Calculated properties

Formula & Space group & System & Functional & Remark & Result \\
\hline
Ca2Pd3Ag & #166 & neutral Ag vacancy (VAg), 24-atom cell, chemical potentials of the pure elements & LAK & doubtful: it includes the strain energy of another functional's geometry & formation energy 0.67 eV \\
PtGeSb (001) & #14 & 11.7 Å thick layer & DFT-LDA & - & mean density of states in a window of roughly ±0.2 eV centred on EF 0.304 states/eV per atom \\
Sc3RuPt2 & P4/mmm & (110) surface, 4.6 Å film & PBEsol+DMFT & - & highest long-lived on-site d-electron moment in the paramagnetic (PM) phase 0.058 μB; maximum equal-time d-shell moment 1.457 μB; ratio of the quasiparticle effective mass to the band mass 1.032 \\
CdI2-type palladium ditelluride & - & Se substituting for Te (SeTe), substitution level 1/36 & PET-OMat-S (machine-learned potential) & - & substitution energy E_sub 0.15 eV \\